First-principles data

YInGa2O6 in Cm, +2.4% strain along the [100] axis, no transverse cell relaxation / DFT-PBE / energy relative to the unstrained structure: 3.169 meV per atom / σ_uniaxial (tensile > 0): 3.604 GPa
BaSrTa2O6 in Amm2, +2.4% strain along the [100] axis, no transverse cell relaxation / PET-MAD-S 1.6 (machine-learned potential) / energy relative to the unstrained structure: 7.468 meV per atom / σ_uniaxial (tensile > 0): 7.329 GPa
ordered PbS0.5Se0.5 in Pmm2, -0.5% axial strain in the [010] direction / DFT-PBE / energy relative to the unstrained structure: 0.279 meV per atom / σ_uniaxial (tensile > 0): -0.588 GPa
ordered InP0.25As0.75 in R3m, ε_biax = +3% in the (0001) plane / GFN1-xTB (tight binding) / energy relative to the unstrained structure: 13.48 meV per atom / mean in-plane stress σ_∥ (positive = tensile): 2.568 GPa